Simulation summary

Q: What does r2SCAN+rVV10 give for the ligand transfer Cl* + Al(CH3)3 → CH3* + AlCl(CH3)2, which hands CH3 to a top Co atom (originally bonded to 5 Cl) on CoCl2(10-14) (1.49 nm² cell)?
A: The Bader charge of the reacting Cl atom at the transition state is -0.78 e, the Bader charge of the reacting Al atom at the transition state is 2.35 e and the Bader charge of the reacting C atom at the transition state is -0.33 e.

Task: estimate the r2SCAN+rVV10 result for the etch step *RuCl + *Cl → RuCl2(g) (the Ru is an adatom, and takes Cl from the terrace) on RuAl(110) with 1.0 Cl per nm² on its terrace (1.00 nm² surface cell) (remark: r2SCAN+rVV10's magnetism here may be an artefact).
Answer: Bader charge of the reacting Cl atom at the transition state -0.66 e